Simulation summary

GGA-PBEsol run on BaO4I2 (Ccce) (remark: doubtful) finished: average high-frequency dielectric constant = 4.824, orientationally averaged refractive index in the long-wavelength limit = 2.196
GGA-PBEsol run on InAl4Sb5 (Imm2, no. 44), -1.5% biaxial strain in the (001) plane (remark: doubtful) finished: average high-frequency dielectric constant = 12.65, orientationally averaged refractive index in the long-wavelength limit = 3.557
r²SCAN run on AgAuBi2O4 (C2/m) finished: average high-frequency dielectric constant = 5.956, orientationally averaged refractive index in the long-wavelength limit = 2.441
r2SCAN+D3(BJ) run on MgZn3Se4 (P-4m2, no. 115) finished: average high-frequency dielectric constant = 5.774, orientationally averaged refractive index in the long-wavelength limit = 2.403, birefringence n_∥ − n_⊥ relative to the optic axis = -0.030
r²SCAN run on CsRbAsBr5 (Imm2) finished: average high-frequency dielectric constant = 3.218, orientationally averaged refractive index in the long-wavelength limit = 1.794
GGA-PBEsol run on CsRbMg3SiAs4 (P2, no. 3), +1.5% shear strain between [010] and [100] (remark: doubtful) finished: average high-frequency dielectric constant = 7.541, orientationally averaged refractive index in the long-wavelength limit = 2.746
GGA-PBEsol run on VIrGe (F-43m, no. 216) (remark: doubtful) finished: average high-frequency dielectric constant = 30.80, direction-averaged lattice contribution to the thermal conductivity at 300 K = 31.98 W/m·K, average κ_L at 300 K (isotopically pure) = 32.83 W/m·K, orientationally averaged refractive index in the long-wavelength limit = 5.550
r2SCAN+D3(BJ)-ATM run on Ba3SrNb2O9 (P-3m1, no. 164) finished: average high-frequency dielectric constant = 4.253, orientationally averaged refractive index in the long-wavelength limit = 2.062, birefringence n_∥ − n_⊥ relative to the optic axis = -0.077
GAM run on GaAlTeS (P3m1, no. 156) (remark: doubtful) finished: average high-frequency dielectric constant = 7.099, orientationally averaged refractive index in the long-wavelength limit = 2.664
GGA-PBEsol run on ZnAlAsTe (R3m, no. 160) (remark: doubtful) finished: average high-frequency dielectric constant = 9.660, direction-averaged lattice contribution to the thermal conductivity at 300 K = 19.57 W/m·K, lattice thermal conductivity perpendicular to the c axis at 300 K = 20.94 W/m·K, c-axis lattice thermal conductivity at 300 K = 16.83 W/m·K, average κ_L at 300 K (isotopically pure) = 20.16 W/m·K, orientationally averaged refractive index in the long-wavelength limit = 3.108
GGA-PBEsol run on Li2HgSe2 (I4/mmm, no. 139) (remark: doubtful) finished: average high-frequency dielectric constant = 6.318, orientationally averaged refractive index in the long-wavelength limit = 2.514
r²SCAN run on BiTaO4 (Cmc21) finished: average high-frequency dielectric constant = 5.493, orientationally averaged refractive index in the long-wavelength limit = 2.344